Calculated properties

[r2SCAN+rVV10] CdBeSe2 (space group Cc): energy of formation = -0.8 eV/atom
[r2SCAN+rVV10] W3SeS5(203) slab (space group Cmc21) (remark: may be polar): surface energy = 1.3 J/m2
[r2SCAN] Ba2Pd3Ag14 (space group R-3m): net moment = 0.0 μB/atom
[r2SCANh] Sr3TeO6 (space group P21/c): computed least direct gap = 5.25 eV, density = 5.46 g/cm³, energy above competing phases = 6 meV/atom